At the HSE06+D3(BJ) level, rhombohedral PAt<sub>3</sub> [R-3] (+1.5% isotropic strain within the (0001) plane) shows a volume of 37.5 Å³ per atom.
At the DFT (r2SCAN) level, Pd3Sn [Fm-3m] (remark: doubtful: the cell is unstable against strain in DFT) shows an elastic constant C11 of 156.0 GPa, an elastic constant C12 of 173.7 GPa and an elastic constant C44 of 80.01 GPa.
At the HISS+SOC level, tetragonal Ba<sub>2</sub>IrO<sub>4</sub> [I4/mmm] shows a volume of 15.1 Å³ per atom.
At the optB86b-vdW level, CrTa4ZrB6 [P2/m] shows a density of states within about 0.4 eV of the Fermi level of 0.301 states/eV per atom.
At the MS0 level, orthorhombic C<sub>2</sub>Cl<sub>4</sub>N<sub>3</sub>P [Cmcm] (under 2 GPa) shows an electron effective mass of 3.24 electron masses.
According to DFT (r2SCAN), orthorhombic Co<sub>6</sub>Pd<sub>2</sub>FeNi [Amm2] has a formation energy of 0.03 eV per atom.
At the DFT-LDA level, orthorhombic MnPt<sub>4</sub>Cd<sub>3</sub> [Pmmm] shows a magnetic moment of 0.57 μB per atom.
According to DFT (PBEsol), tetragonal RuFe<sub>2</sub>AlC [P4/mmm] (parallel spins) has a magnetic moment of 0.56 μB per atom.
In the lab, unstrained ZnS (phase not stated) shows an electron mass of 0.28 m_e (300 K). According to DFT (PBEsol), 6H-ZnS [P63mc] (+3% uniaxial strain along [11-20]) has an electron effective mass of 0.17 electron masses.
According to TM, monoclinic Ni<sub>2</sub>Cu<sub>3</sub>Ag<sub>3</sub>Al<sub>2</sub> [Pm] (remark: doubtful: it includes the strain energy of another functional's geometry) has a formation energy of 0.10 eV per atom.
At the GLLB-SC level, monoclinic HfZrTi<sub>2</sub>O<sub>8</sub> [Cm] (-2.4% (001) biaxial strain, out-of-plane dimension fixed) shows an electron effective mass of 1.21 electron masses.
At the DFT (r2SCAN) level, trigonal TaHf<sub>7</sub>N<sub>4</sub> [P3m1] shows a volume of 15.2 Å³ per atom.
At the r2SCAN+D3(BJ) level, triclinic C<sub>34</sub>H<sub>44</sub> [P-1] (under 3 GPa) (remark: doubtful) shows a hole mass (harmonic mean over directions) of 3.967 m_e.
At the HISS level, triclinic C<sub>18</sub>H<sub>10</sub>O<sub>4</sub> [P-1] shows an electron effective mass of 1.25 electron masses.
At the GW (G₀W₀@r2SCAN) level, CsNaO2 [C2/c] shows a calculated band gap of 4.08 eV.
According to DFT (PBEsol), tetragonal Ti<sub>3</sub>Co<sub>5</sub>Al<sub>2</sub> [P4/mmm] (+2.4% isotropic strain within the (001) plane) has a lattice constant a of 2.978 Å, a lattice constant c of 13.92 Å, a density of 6.621 g/cm³, a mean distance to the nearest neighbour of 2.514 Å, a shortest distance from Ti to its first shell of neighbours of 2.499 Å and a longest distance from Ti to its first shell of neighbours of 2.978 Å.